Cd1 Hg1 Te3 Zn1 (Cm, no. 8), Cm-ordered, unlike-pair fraction 57% | DFT (PBE) | crystal density 6.237 g/cm³ | average nearest-neighbor distance 2.737 Å | lattice parameter a 7.930 Å | lattice parameter b 13.70 Å | c 7.928 Å | interaxial angle β in the conventional cell 109.8 °
Ga2LuAlO6 (R3) | MACE-MPA-0 (machine-learned potential) | volume per atom 10.4 Å³ per atom
Al2 Co1 Cu9 (P-3m1, no. 164), at p = 2.5 GPa | DFT (PBEsol) | net magnetic moment μ 0.12 μ_B/atom
In1 N2 P1 (P3m1, no. 156) | DFT-LDA | computed band gap 0.00 eV
SnSi2 (P3m1) | DFT-LDA | electronic DOS in a window of about ±0.4 eV centered on the Fermi energy 0.081 states/eV per atom
I2 N2 Ti1 Zr1 (Pmm2, no. 25), ε = -2.4% along [100], all other strain components zero | PBE+D3(BJ) | computed band gap 0.32 eV
Hf1 N3 Ti2 (P-3m1, no. 164) | PET-OMat-S (machine-learned potential) | second-order elastic constant C44 168.4 GPa | Voigt-Reuss-Hill Poisson ratio ν_VRH 0.256 | polycrystalline longitudinal sound velocity 7.292 km s⁻¹ | transverse sound velocity vt of the polycrystalline aggregate 4.177 km s⁻¹ | Debye temperature from elastic constants 633.7 K
Pd2As (Cmc21), +1.5% biaxial strain in the (001) plane | r2SCAN meta-GGA | electronic DOS in a window of about ±0.4 eV centered on the Fermi energy 0.363 states/eV per atom | E_strain 2.819 meV atom⁻¹ | mean in-plane normal stress in the tension-positive convention 1.984 GPa
Al4 As6 Ga1 In1 (C222, no. 21), biaxial ε∥ = +2.4%, (001) plane | r2SCAN meta-GGA | volume per atom 24.3 Å³ per atom
N3 Nb2 Ta1 (Cm, no. 8), biaxial ε∥ = -0.8%, (001) plane | PET-OMAD-S (machine-learned potential) | volume per atom 10.5 Å³ per atom
Ti2Al3C4 (P63/mmc) | DFT (PBEsol) | computed band gap 0.00 eV
ordered Sn0.25Si0.75 (P-3m1, no. 164), biaxial ε∥ = -1%, (10-10) plane | DFT (PBEsol) | lowest ω_opt(Γ) (< 0 if imaginary) 44.76 cm⁻¹
MgZn2O3 (P3m1), -4.5% biaxial strain in the (10-10) plane | DFT (PBE) | electron effective mass m* 0.23 m₀
Sr2ZrTiO6 (P4mm) | RPBE (remark: doubtful: it includes the strain energy of another functional's geometry) | enthalpy of formation -2.95 eV atom⁻¹
B2 Ga3 In1 P6 (P-4m2, no. 115) | PET-OMAD-S (machine-learned potential) | bulk modulus B 98 GPa
Bi1 Cr1 Mo1 Sb3 (Pm, no. 6), uniaxial strain ε = -1.2% along [100] | DFT (PBEsol) | lattice parameter a 6.105 Å | lattice parameter b 3.228 Å | c 7.008 Å | crystal density 8.687 g/cm³ | average nearest-neighbor distance 2.705 Å | minimum first-shell distance around Mo 2.702 Å